Computed values

We ran SCAN+rVV10 on the (001) surface plane of scheelite yttrium niobate (thickness t = 5.4 Å) and found that its electron affinity χ is 2.81 eV. We ran DFT (PBEsol) on a neutral Cu vacancy in Y₂CuGeBi (space group P6₃/mmc, hexagonal) (relative to the pure elements, supercell of 30 atoms) and found that its energy of formation is 0.95 eV.